Crystal	Case	expt.	Theory	Surface formation energy [J/m2]
3C-Ag	(100)-oriented surface, Ag termination above Ag	Ag (Fm-3m): mean surface energy = 1.12 J/m² (solid at melting point)	r2SCAN meta-GGA	1.01